When Bi₂B₃Br₃ (3 0 1) (space group I4/mcm) is calculated with r2SCAN+rVV10 (remark: perhaps lowered by a distortion), the surface formation energy is 0.18 J/m^2.
When ordered Hf₀.₇₅Ti₀.₂₅SiO₄ (1 0 0) (space group P4̄m2) is calculated with r2SCAN meta-GGA, the surface formation energy is 1.07 J/m^2.
When the (001) surface of WPt2 (space group Immm) is calculated with r2SCAN meta-GGA, the surface formation energy is 2.53 J/m^2.
When Ca₃TeSeS (0 1 0) (space group Imm2) is calculated with r2SCAN+rVV10, the surface formation energy is 0.49 J/m^2.
We ran r2SCAN meta-GGA on the (010) surface of Ti3V5Co8Cu3Si8 (space group Pmm2) (no spin) (remark: may be polar) and found that its surface formation energy is 2.46 J/m^2.
We ran r2SCAN meta-GGA on the (10-11) surface of Hg (space group R-3m) and found that its surface formation energy is 0.23 J/m^2.
We ran r2SCAN meta-GGA on the (100) surface of Hf2Mo2SiO12 (space group Pbcn) and found that its surface formation energy is 0.49 J/m^2.
When Al₂TlKAs₄S₁₀ (1 0 0) (space group P1) is calculated with r2SCAN meta-GGA, the surface formation energy is 0.34 J/m^2.
When HfTh₂Sc₁₅Ca₆O₃₂ (1 0 1̄) (space group Pm) is calculated with r2SCAN meta-GGA, the surface formation energy is 1.21 J/m^2.
When the (111) surface of Y7Ga16Sb (space group Cm) is calculated with r2SCAN meta-GGA, the surface formation energy is 0.85 J/m^2.
We ran r2SCAN meta-GGA on brownmillerite In₂Sr₂O₅ (1 1 0) and found that its surface formation energy is 1.26 J/m^2.
We ran r2SCAN meta-GGA on ordered Mg₀.₅Cd₀.₅SnAs₂ (1 0 3) (space group I4̄) and found that its surface formation energy is 0.69 J/m^2.
We ran r2SCAN+U+rVV10 on La₂CuO₆ (0 1 1) (space group P1̄) and found that its surface formation energy is 1.11 J/m^2.
We ran r2SCAN+rVV10 on MgLiNaSiTe₄ (0 0 1) (space group I4̄) and found that its surface formation energy is 0.47 J/m^2.
When Ti₃La₂O₉ (1 1 0) (space group Cm) is calculated with r2SCAN meta-GGA, the surface formation energy is 1.21 J/m^2.
We ran r2SCAN+rVV10 on ordered Ba₀.₂₅Sr₀.₇₅Te₀.₅Se₀.₅ (1 1 1) (space group P4/nmm) and found that its surface formation energy is 0.48 J/m^2.
We ran r2SCAN+rVV10 on the (101) surface of ThSnTe3 (space group Pnma) and found that its surface formation energy is 0.19 J/m^2.
We ran r2SCAN meta-GGA on the (112) surface of Nb5Ge3 (space group I4/mcm) and found that its surface formation energy is 2.05 J/m^2.
When Nb₄Sc₄Ba₇KO₂₄ (1 0 0) (space group P4̄3m) is calculated with DFT (PBEsol), the surface formation energy is 1.00 J/m^2.
When the (001) surface of tetragonal Mo5Si3 (space group I4/mcm) is calculated with r2SCAN meta-GGA, the surface formation energy is 2.42 J/m^2.
We ran r2SCAN meta-GGA on Pd₁₃MgCa₂Si₂ (1 0 0) (space group P4/mmm) and found that its surface formation energy is 1.50 J/m^2.
When the (101) surface of HfMo7N12 (space group Cm) is calculated with r2SCAN meta-GGA, the surface formation energy is 1.90 J/m^2.
We ran r2SCAN meta-GGA on CuSbTe (0 1 1) (space group Pnma) and found that its surface formation energy is 0.38 J/m^2.
We ran r2SCAN meta-GGA on ZnIrSr (1 0 2) (space group Cmcm) and found that its surface formation energy is 0.83 J/m^2.